First-principles data

| Crystal | System | Method | Remark | Result |
|---|---|---|---|---|
| NH2/NH-terminated β-Si3N4(0001) (6.0 NH2/nm², 6.0 NH/nm²) | etch step (*N)2(*NH)Zr(NH2) + HF(g) + H2O(g) → (*N)2(*NH)ZrF + H2O(g) + NH3(g) (HF replacing NH2, with H2O as the proton's relay; Zr in place of the reacting Si atom; the site also has a dative bond to *NH), lateral cell size: 1.50 nm² | r2SCAN+rVV10 | the saddle covers only a later part of the step; the saddle may be that of another motion | Zr-F distance at the transition state (a bond that the reaction forms) 2.04 Å; O-H distance at the transition state (a bond that the reaction forms) 0.98 Å; N-H distance at the transition state (a bond that the reaction forms) 1.02 Å; scissile F–H bond length in the transition structure 1.72 Å; scissile O–H bond length in the transition structure 2.51 Å; scissile Zr–N bond length in the transition structure 3.56 Å |
| hydroxylated monoclinic ZrO2(-111) with 2.3 terminal OH, 2.3 bridging OH and 2.3 H2O per nm² | etch step *Zr + *OH + HF(g) + HF(g) → *Zr-F + HF(g) + H2O(g) (HF turning OH into H2O, with a second HF as the proton's relay), lateral cell size: 1.33 nm² | r2SCAN+rVV10 | the saddle covers only a later part of the step | Zr-F distance at the transition state (a bond that the reaction forms) 2.64 Å; F-H distance at the transition state (a bond that the reaction forms) 1.02 Å; O-H distance at the transition state (a bond that the reaction forms) 0.98 Å; F-H distance at the TS (shorter of the two bonds cleaved) 1.33 Å; F-H bond length at the saddle point, longer of two broken bonds 1.81 Å; scissile O–Zr bond length in the transition structure 2.45 Å |